Simulation summary

## SnO2 (space group P42/mnm) with 1.04% of the O atoms replaced by Se (5.7×10²⁰ cm⁻³), neutral dopants repeated periodically, r2SCAN lattice constants of the undoped host, site symmetry m (Cs), SOC neglected
r²SCAN results
remark: not checked against measurements; another form is close in energy, and other methods may prefer it
theoretical mean energy of the lowest dopant-induced gap band relative to the valence-band maximum: 0.17 eV
theoretical minimum energy of the lowest impurity band in the band gap, measured from the valence band maximum: 0.12 eV
theoretical top of the lowest impurity band in the band gap, measured from the valence band maximum: 0.23 eV
percent occupancy of the lowest impurity band in the forbidden gap: 100 %
share on Se of the lowest impurity band in the gap: 23 %
weight on Se neighbor sites of the lowest-lying impurity band in the gap: 9 %

## hexagonal GaN (P63mc) with Bi substituting for 2.78% of the N atoms (1.2×10²¹ cm⁻³), neutral dopants arranged periodically, fixed undoped r2SCAN cell, without spin-orbit interaction
r²SCAN results
remark: not checked against measurements
theoretical mean energy of the lowest dopant-induced gap band relative to the valence-band maximum: 0.92 eV
theoretical minimum energy of the lowest impurity band in the band gap, measured from the valence band maximum: 0.64 eV
theoretical top of the lowest impurity band in the band gap, measured from the valence band maximum: 1.55 eV
percent occupancy of the lowest impurity band in the forbidden gap: 100 %
share on Bi of the lowest impurity band in the gap: 34 %
weight on Bi neighbor sites of the lowest-lying impurity band in the gap: 20 %

## I-doped In2O3 (Ia-3, 4.8×10²⁰ cm⁻³, 1.04% of O sites substituted), neutral dopants arranged periodically, fixed undoped r2SCAN cell, without spin-orbit interaction
LAK on r²SCAN geometries results
remark: not checked against measurements
theoretical mean energy of the lowest dopant-induced gap band relative to the valence-band maximum: 0.07 eV
theoretical minimum energy of the lowest impurity band in the band gap, measured from the valence band maximum: 0.06 eV
theoretical top of the lowest impurity band in the band gap, measured from the valence band maximum: 0.090 eV
percent occupancy of the lowest impurity band in the forbidden gap: 100 %
share on I of the lowest impurity band in the gap: 16 %
weight on I neighbor sites of the lowest-lying impurity band in the gap: 3 %